Simulation summary

| compound | symmetry | method | shortest S–neighbor distance in the first coordination shell [Å] | distance from S to its farthest first-shell neighbor [Å] |
|---|---|---|---|---|
| ordered Zn0.5Cd0.5S0.5Se0.5 | Cm, monoclinic | r²SCAN | 2.319 | 2.545 |
| MgV2S6 | C2/m, monoclinic | r²SCAN | 2.066 | 2.739 |